Calculated properties

| compound | theory | fractional coverage of CO [ML] |
|---|---|---|
| +2% strained Ni3Ag/Ni(111) surface at 277 °C | RPBE energies in a Boltzmann average over cells with 0 to 3 CO | 0.27 |